LDA predicts that a neutral vacancy on the Rh sublattice (site 1 of 3) in tetragonal Mg1 Rh5 Y4 in P4/mmm (40-atom simulation cell, with respect to the elemental phases) (remark: doubtful: it includes the strain energy of another functional's geometry) has a ΔE<sub>f</sub> of 1.82 eV.